First-principles data

| crystal | system | functional | remark | result |
|---|---|---|---|---|
| H2O* dissociation to OH* + H* on CH2CHCHCH2/Ru(0001) with 2.0 CH2CHCHCH2 species/nm² | 1.02 nm² cell | harmonic transition-state theory on r2SCAN+rVV10//rev-vdW-DF2 | the same calculation in rev-vdW-DF2 missed its lab check on clean surfaces' barriers; any barrier to entering the layer is left out | log10 of the reactive sticking probability at 300 °C, assuming no blocking by the layer -2.5 |
| reaction Sc(MeCp)3* → Sc(MeCp)2* + (MeCp)* on Al/Sc-terminated Al3Sc(111) precovered with 2.0 (MeCp) per nm² | 2.03 nm² cell | harmonic transition-state theory on RPBE//rev-vdW-DF2 | the barrier may be too high, as the path starts above the reactants' lowest state; the surface itself rearranges; the layer rearranges into a higher form than its reference, and a lower one may exist; any barrier to entering the layer is left out; no saddle, and the path may rise further; may be too fast, as any rise to the separated fragments isn't counted | log10 of the reactive sticking probability at 300 °C, assuming no blocking by the layer -28.7 |
| reaction Ru(C6H6)(chd)* → Ru(chd)* + C6H6* on Al-terminated RuAl(100) precovered with 16.1 H per nm² | 1.61 nm² cell, chd: 1,3-cyclohexadiene | harmonic transition-state theory on optB88-vdW//rev-vdW-DF2 | the same calculation in rev-vdW-DF2 missed its lab check on clean surfaces' barriers; any barrier to entering the layer is left out; DFT didn't follow the whole path; may be too fast, as any rise to the separated fragments isn't counted | log10 of the reactive sticking probability at 300 °C, assuming no blocking by the layer -0.9 |
| Al(C2H5)3(ads) → Al(C2H5)2(ads) + C2H5(ads) on Al3Ta(110) (Al termination, Cl precoverage 7.2 nm⁻²) | 1.4 nm² cell | harmonic transition-state theory on optB88-vdW//rev-vdW-DF2 | the same calculation in rev-vdW-DF2 missed its lab check on clean surfaces' barriers; the barrier may be far too high, as the path may not begin at the reactant's lowest pose; the surface itself rearranges; counts from the reactant's rearranged layer; the top may be too high, as its layer is in a higher form than the reactant's; may include a further rebuilding of the surface; any barrier to entering the layer is left out; may be too fast, as any rise to the separated fragments isn't counted | log10 of the reactive sticking probability at 300 °C, assuming no blocking by the layer -3.7 |
| cleavage of SiHCl3* into SiHCl2* and Cl* on CoSi(100) with Co/Si termination and 1.9 preadsorbed Cp per nm² | 1.56 nm² cell | harmonic transition-state theory on RPBE//rev-vdW-DF2 | any barrier to entering the layer is left out; DFT didn't follow the whole path | log10 of the reactive sticking probability at 300 °C, assuming no blocking by the layer -11.0 |
| O2(ads) → 2 O(ads) on the Rh(111) surface with a preadsorbed hfac coverage of 1.3 nm⁻² | 1.57 nm² cell, hfac: hexafluoroacetylacetonate | harmonic transition-state theory on rev-vdW-DF2 | this method missed its lab check on clean surfaces' barriers; any barrier to entering the layer is left out | log10 of the reactive sticking probability at 300 °C, assuming no blocking by the layer 0.0 |
| reaction Ir(EtCp)(chd)* → Ir(EtCp)* + chd* on Ir(211) precovered with 7.7 CO per nm² | 1.82 nm² cell, chd: 1,3-cyclohexadiene | harmonic transition-state theory on RPBE//rev-vdW-DF2 | the barrier may be far too high, as the path may not begin at the reactant's lowest pose; the saddle has no imaginary mode on a rigid slab; may be too fast, as any rise to the separated fragments isn't counted | log10 of the reactive sticking probability at 300 °C, assuming no blocking by the layer -38.7 |
| loss of one F atom from adsorbed MoO2F2 to the Mo(110) surface, leaving MoO2F* and F*, at a fluorine precoverage of 10.7 atoms per nm² | 1.12 nm² cell | harmonic transition-state theory on optB88-vdW//rev-vdW-DF2 | the same calculation in rev-vdW-DF2 missed its lab check on clean surfaces' barriers; the layer has a lower arrangement that the search missed; the saddle has no imaginary mode on a rigid slab; the layer rearranges into a higher form than its reference, and a lower one may exist; an earlier saddle may be higher; may be too fast, as any rise to the separated fragments isn't counted | log10 of the reactive sticking probability at 300 °C, assuming no blocking by the layer 0.0 |
| elementary step AlH(CH3)2* → Al(CH3)2* + H* on the Al-terminated (001) surface of θ-phase CuAl2 at a preadsorbed Cl coverage of 9.6 nm⁻² | 1.46 nm² cell | harmonic transition-state theory on r2SCAN+rVV10//rev-vdW-DF2 | the same calculation in rev-vdW-DF2 missed its lab check on clean surfaces' barriers; the layer has a lower arrangement that the search missed; the surface itself rearranges; the layer rearranges into a higher form than its reference, and a lower one may exist; may include a further rebuilding of the surface; any barrier to entering the layer is left out | log10 of the reactive sticking probability at 300 °C, assuming no blocking by the layer 0.0 |
| decomposition of MoF6* to MoF5* + F* over silicon-terminated tetragonal MoSi2(112) with preadsorbed iodine (4.8 atoms/nm²) | 1.24 nm² cell | harmonic transition-state theory on r2SCAN+rVV10//rev-vdW-DF2 | the same calculation in rev-vdW-DF2 missed its lab check on clean surfaces' barriers; the surface itself rearranges; the layer rearranges into a higher form than its reference, and a lower one may exist; any barrier to entering the layer is left out; may be too fast, as any rise to the separated fragments isn't counted | log10 of the reactive sticking probability at 300 °C, assuming no blocking by the layer 0.0 |
| the reaction SiH4* → SiH3* + H* on Si-terminated NbSi2(10-12) precovered with 16.9 Nb per nm² | 1.53 nm² cell | harmonic transition-state theory on rev-vdW-DF2 | this method missed its lab check on clean surfaces' barriers; the surface itself rearranges; counts from the reactant's rearranged layer; the layer is metastable | log10 γ at 300 °C, γ = reaction probability per gas-surface collision 0.0 |
| dissociation of adsorbed Si2Cl6 into 2 adsorbed SiCl3 on the Si-terminated NiSi2(111) surface precovered with 7.8 Cl per nm² | 1.15 nm² cell | harmonic transition-state theory on RPBE//rev-vdW-DF2 | only an estimate, as no saddle converged; may be too fast, as any rise to the separated fragments isn't counted | log10 of the reactive sticking probability at 300 °C, assuming no blocking by the layer -28.6 |
| surface reaction Si2Cl6* → SiCl2SiCl3* + Cl* on silicon-terminated C54-TiSi2(111) precovered with 8.8 chlorine atoms/nm² | 1.36 nm² cell | harmonic transition-state theory on rev-vdW-DF2 | this method missed its lab check on clean surfaces' barriers; the layer has a lower arrangement that the search missed; the surface itself rearranges; counts from the reactant's rearranged layer; the search may have missed a lower arrangement of the layer; may include a further rebuilding of the surface; may be too fast, as any rise to the separated fragments isn't counted | log10 of the reactive sticking probability at 300 °C, assuming no blocking by the layer -17.3 |
| reaction Al(iPr-amd)(CH3)2* → Al(iPr-amd)(CH3)* + CH3* on Al/Ni-terminated NiAl(110) | iPr-amd: N,N'-diisopropylacetamidinate | harmonic transition-state theory on r2SCAN+rVV10//rev-vdW-DF2 | the same calculation in rev-vdW-DF2 missed its lab check on barriers | log10 γ at 300 °C, γ = reaction probability per gas-surface collision -0.7 |